Simulation summary

LAK on r2SCAN geometries run on a-InGaZnO4 (cooling rate 3 K/ps), In atom (neighbours O at 2.12, 2.14, 2.15, 2.16, 2.25 and 2.29 Å; nearest metal Ga at 3.17 Å; 4.9 Å from the defect) at an O vacancy holding one H (charge 0; as H on metal; the missing O was bonded to 2 In and 1 Zn; nearest metals In at 1.9 Å, In at 2.1 Å, Zn at 2.1 Å, Ga at 3.3 Å and Zn at 3.4 Å) (remark: not checked against measurements; a learned potential made the glass; it may ionize in a larger cell; the isotropic part lacks core polarization; this form is never the stable one in HSE06) finished: isotropic ¹¹⁵In HFCC = 208 MHz, A_min(¹¹⁵In) (hyperfine principal value of smallest magnitude) = 203 MHz, ¹¹⁵In hyperfine interaction along the principal axis of second-strongest coupling = 204 MHz, principal ¹¹⁵In hyperfine coupling constant of greatest magnitude = 218 MHz
LAK on r2SCAN geometries run on a-In–Ga–Zn–O with cation ratio In:Ga:Zn = 1:2:1, In atom (neighbours O at 2.10, 2.15, 2.15, 2.18, 2.20 and 2.27 Å; nearest metal In at 3.17 Å; 4.59 Å from the defect) at an O vacancy holding one H (charge 0; as H on metal; the missing O was bonded to 1 In, 2 Ga and 1 Zn; nearest metals Ga at 1.8 Å, In at 1.9 Å, Zn at 2.6 Å, Ga at 2.6 Å and In at 3.6 Å) (remark: not checked against measurements; a learned potential made the glass; the isotropic part lacks core polarization; this form is never the stable one in HSE06) finished: isotropic ¹¹⁵In HFCC = 77.8 MHz, A_min(¹¹⁵In) (hyperfine principal value of smallest magnitude) = 74.4 MHz, ¹¹⁵In hyperfine interaction along the principal axis of second-strongest coupling = 74.9 MHz, principal ¹¹⁵In hyperfine coupling constant of greatest magnitude = 84.1 MHz